At the r²SCAN+rVV10 level, orthorhombic LiTlThSe3 (space group Cmcm) shows a conduction-band effective mass along a of 0.53 mₑ, an electron effective mass along the b axis of 0.79 mₑ and an electron effective mass m_e* along the c direction of 2.1 mₑ. According to r²SCAN, hexagonal Zr10Al3Sb3 (space group P-62m) has a mean atomic volume of 21.7 Å³/atom. According to r²SCAN+U, TlFe(SO4)2 (space group R-3) has a modulus of rigidity of 24.2 GPa, a Young's modulus (Y) of 57.6 GPa, a Poisson coefficient of 0.19, a density of 4.47 g/cm³, a K of 27.6 GPa and a universal anisotropic index of 2.2. According to r²SCAN+rVV10, monoclinic La2SnI8 (space group C2/m) has a density of states effective mass of holes of 3.8 mₑ, a N_V (300 K) of 1.9e+20 cm^-3 and an energy separation ΔE to the next valence band of 0.54 eV.